Simulation summary

Within HSE06, interstitial H in non-crystalline In-Zn oxide of metal ratio In:Zn = 1:5 (150-atom sample no. 1, Fermi level at the conduction band minimum, against ½H2) (remark: a learned potential made the glass; not checked against measurements) is found to have an E_f at the most stable site (q = +1) of -1.20 eV, a minimum formation energy across sites in the -1 charge state, excluding non-hydride configurations at -1 of 0.82 eV and a most-stable-site formation energy (charge -1, OH plus two adjacent trapped electrons) of 0.21 eV.
gaseous FeCpH (name: (cyclopentadienyl)hydridoiron) was studied in ωB97M-V//ωB97X-D3(BJ), where its Fe 3d component of the MO hosting the attached electron after geometry relaxation of the anion equals 70 %, its Fe 4s component of the MO hosting the attached electron after geometry relaxation of the anion equals 25 %, its share of the attached electron's orbital in the relaxed anion not accounted for by the isolated atoms' occupied shells equals 4 % and its root-mean-square radius of the excess electron's orbital at the optimized anion geometry equals 1.4 Å.
Within B2GP-PLYP-D3(BJ)//ωB97X-D3(BJ), the NCO⁻ + Zn(NCO) fragmentation channel in DEA to gaseous Zn(NCO)₂ (remark: not checked against measurements) is found to have a thermodynamic threshold (T = 0 K) of 0.89 eV.
t-phase HfO₂ (space group P42/nmc) with 6.25 cation% Ce (clamped to the polar phase's (001) plane at -2% biaxial strain, in its own lowest orientation, one quasi-random Hf30Ce2O64 cell) was studied in r2SCAN (remark: the same calculation in r2SCAN+rVV10 missed its lab check; functionals disagree widely), where its mean static k value at fixed strain equals 108.6, its static relative permittivity perpendicular to the film (constant strain, fourfold axis normal to the film) equals 18.1, its lowest eigenvalue of the clamped static dielectric tensor equals 18.1, its intermediate principal static dielectric constant (strain-clamped) equals 109.7 and its largest principal low-frequency dielectric constant, clamped (fixed strain) equals 198.0.
Within transition-state theory on rev-vdW-DF2//r²SCAN+rVV10 (no better than guessing on published processes), the initial uptake of MoO2Cl2 after the inhibitor butylphosphonic acid (100 Pa; a layer with a one-molecule gap in each cell wherever it stays) on pair of bare Ru(0001) and, as its reference, amorphous HfO₂ with 6.7 OH/nm² (precursor at 10 Pa) (remark: this method missed its lab check on sticking probabilities; first steps on ideal surfaces, not a film's selectivity; one patch of a glass that a learned potential made; the limits are for a further step that takes 1 s or no time; this approach missed its lab check on selectivity; uptake on HfO2 is rough) is found to have a lower bound on log10(r_uptake on Ru(0001) / r_uptake on HfO₂) at 250 °C of 1.1 and an upper limit of the log10 uptake-rate ratio Ru(0001)/HfO₂ at 250 °C of 5.0.
Within HSE06//r²SCAN+rVV10, H-adsorbed AlN(101̄0) (θ = 2.2 H/nm², initially adsorbate-free surface) (0.93 nm² cell) is found to have a VBM of the upper half of the slab vs. vacuum of -6.42 eV and a vacuum-referenced CBM projected on the upper half of the slab of -2.33 eV.
the (22-47)[1-100] symmetric tilt grain boundary in hcp Ru was studied in PBEsol (remark: not checked against measurements), where its work of separation equals 5.27 J m-2.
Ag on Sn's site in free-standing monolayer SnO was studied in r²SCAN+rVV10 (remark: not checked against measurements), where its formation energy when neutral (from fcc Ag and α-Sn) equals 3.06 eV.
Within r²SCAN with semicore states, a Zn atom (bonded to 4 O at 1.89 to 2.10 Å) (the lower in coupling of 2 such) in amorphous gallium zinc oxide with an atomic Ga:Zn ratio of 1:5 (defect-free, quenched sample 2) (remark: such values missed their lab check; a learned potential made the glass) is found to have a ⁶⁷Zn NMR quadrupolar coupling parameter C_Q of -20.3 MHz.
Randomly located aluminum vacancy defects (V_Al) in AlZr (Cmcm) (6.2 per 100 lattice sites, or 12% of the Al sites, atoms at rest, averaged over directions) was studied in PBEsol + Kubo-Greenwood (remark: not checked against measurements; run without spin, though such a defect may be magnetic), where its residual resistivity ρ0 equals 126 micro-ohm cm and its concentration-normalised residual resistivity of the defects equals 20 μΩ cm per % of sites.
the surface reaction Al(CH₃)F* → Al(CH₃)* + F* on the Al-terminated γ-TiAl(110) surface was studied in RPBE//rev-vdW-DF2, where its Ea from the adsorbed reactant equals 0.34 eV.
Within r²SCAN+rVV10, strontium-doped Hf₀.₂₅Zr₀.₇₅O₂ in the polar Pca2_1 phase, Sr on 3.12% of cation sites with compensating V_O on 1.56% of O sites (stress-free, one quasi-random Zr24Hf7SrO63 cell) is found to have a mean static k value at fixed strain of 24.2, a static dielectric constant along the long a axis at fixed strain of 21.0, a static dielectric constant along b at fixed strain of 25.4 and a static dielectric constant parallel to the polarization axis c at constant strain of 26.3.
An aluminum dopant on a gallium site paired with interstitial oxygen in ZnGaInO₄ (P2/m) (Ga and Zn ordered in rows, charge +2) was studied in r2SCAN, where its atoms-in-molecules (AIM) charge of one oxygen atom 3.5 Å from the defect's center equals -1.27 e, its atoms-in-molecules (AIM) charge of one oxygen atom 3.7 Å from the defect's center equals -1.26 e, its atoms-in-molecules (AIM) charge of one zinc atom 3.8 Å from the defect's center equals 1.33 e, its atoms-in-molecules (AIM) charge of one oxygen atom 3.9 Å from the defect's center equals -1.29 e, its atoms-in-molecules (AIM) charge of one oxygen atom 4.0 Å from the defect's center equals -1.29 e and its atoms-in-molecules (AIM) charge of one zinc atom 4.0 Å from the defect's center equals 1.33 e.
Within rev-vdW-DF2, the elementary step *SiCl₂F₂ → *SiClF₂ + *Cl on the Si/Ti-terminated (131) facet of TiSi₂ (C54 structure, a < b < c) (remark: not checked against measurements) is found to have a ΔE of reaction with adsorbates at infinite separation of -2.28 eV.
Within LDA, wurtzite Ga₀.₇₅Sc₀.₂₅N with 8.33% In on the cation sublattice (stress-free, one quasi-random Ga32Sc12In4N48 cell, uniform polarization reversal through the layered hexagonal structure) (remark: not checked against measurements) is found to have a ferroelectric switching barrier of 245.9 meV per formula unit, a ΔE(reversed − initial), same dopant site occupancy of 5.6 meV per formula unit and a spontaneous polarization Ps (half the switched charge along c) of 121.8 μC/cm2.
A surface Co atom (bonded to 9 Co, and to Mo of the adsorbate; level with the adsorbate-free surface's top heavy atom) beside reacted Mo(CO)6 (split into C5MoO5 (on Co) and CO (on Co)) on bare Co(0001) (coverage 1.19 per nm²) was studied in PBEsol ΔSCF on r²SCAN+rVV10 geometries (remark: its lab check passed, but had no case like this; its calibration, in a metal, may not carry over; other products may be lower; about the mean of a spin-split line), where its binding energy Eb of the cobalt 2p3/2 level with respect to the Fermi energy after calibration to one experimental line equals 778.24 eV.
C on Zr's site in monoclinic ZrO2 (P21/c) (neutral, C relaxed off the site, like an interstitial beside a vacancy, 1e20 defects/cm³, 300 K, relaxation-time approximation) was studied in PBEsol (partly with r²SCAN force constants) + T-matrix and Boltzmann transport (remark: the same calculation in r2SCAN missed its lab check; the host's anharmonic force constants fit less well than usual), where its frequency up to which the spectral thermal conductivity integrates to 50% of κ_lat equals 2.6 THz and its Λph at 50% cumulative κph equals 21 nm.
Iridium at an interstitial site in 4H-SiC (net spin 1 μB at charge +2 and 0 μB at charge +1, in a metastable form at charge +1) was studied in r2SCAN (remark: one charge is never the lowest (negative U); a lower electronic state was found; such values missed their lab check), where its emission linewidth at 0 K for electron capture by the +2 charge state equals 0.28 eV and its photoluminescence linewidth at 0 K for recombination of a valence-band hole with the defect in charge state +1 equals 0.33 eV.
An O atom (bonded to 1 In and 2 Ga; 3.38 Å from the defect) at an O vacancy (charge +2; the missing O was bonded to 1 Ga and 3 Zn; nearest metals Zn at 2.1 Å, Zn at 2.4 Å, Ga at 2.5 Å, Ga at 2.9 Å and Zn at 3.2 Å) in a-In–Ga–Zn–O with cation ratio In:Ga:Zn = 1:3:6 was studied in r2SCAN (remark: not checked against measurements; a learned potential made the glass; the structure isn't a minimum in HSE06; includes a lasting rearrangement of the glass; without the cell's charged background, about 0.2 eV higher per unit of positive charge; with the core hole its sign may differ), where its initial-state O 1s core-level shift (CLS) from the mean O binding energy in the defect-free film equals 0.38 eV and its initial-state chemical shift of the O 1s XPS binding energy from the same atom's defect-free value equals -0.17 eV.
the reaction 2 Ru(dmbd)(CO)3(g) + 3 SiH4(g) → Ru2Si3(s) + 4 CH3CCH(g) + 6 CO(g) + 8 H2(g) (dmbd: 2,3-dimethylbutadiene) was studied in CCSD(T) with measured sublimation enthalpies and rev-vdW-DF2's formation energy of the solid, where its ΔH(298 K) of reaction equals 6.65 eV.
Within transition-state theory on r²SCAN+rVV10, bis(ethylbenzene)molybdenum adsorbed on a full inhibitor layer of (dimethylamino)trimethylsilane (bound by SiMe3(NMe2) → SiC5H14N* + ½ H2; 2.0 per nm²) on clean W(110) (1.48 nm² cell, gas at 10 Pa) (remark: not checked against measurements; a structure isn't fully relaxed; with estimated vibrations) is found to have a log10 of the equilibrium fractional coverage by the intact molecule at 250 °C, ignoring reactions of -8.0.
orthorhombic HfO₂ (space group Pbca, antipolar) (clamped to the polar phase's (001) plane at -3% biaxial strain, in its own lowest orientation) was studied in HSE06 on r²SCAN+rVV10 geometries (remark: not checked against measurements), where its total energy relative to the ferroelectric orthorhombic (Pca2_1) film equals -103.6 meV per formula unit.
Within scalar-relativistic ωB97M-V, the Al + Ir system (two neutral atoms in free space) (lowest electronic state found, spin-unrestricted) (remark: unlike r2SCAN's) is found to have a 2M_S at R = 1.6 Å of 0.00.
a free-standing (101) slab of tetragonal (P42/nmc) Hf₀.₅Zr₀.₅O₂ with 8 cation layers (indexed on a 3.6 × 3.6 × 5.2 Å cell, Hf and Zr in alternate planes, bare) was studied in r²SCAN+rVV10 (remark: not checked against measurements), where its eff. coordination no., cation layer 1 from the surface, avg. of both faces equals 6.1, its eff. coordination no., cation layer 2 from the surface, avg. of both faces equals 7.0, its eff. coordination no., cation layer 3 from the surface, avg. of both faces equals 6.8 and its eff. coordination no., cation layer 4 from the surface, avg. of both faces equals 6.8.